First-principles data

CuAg2Co (Pmm2) (biaxially strained by +1.5% in the (001) plane) was studied in GGA-PBEsol, where its net magnetic moment equals 0.4 μB/atom.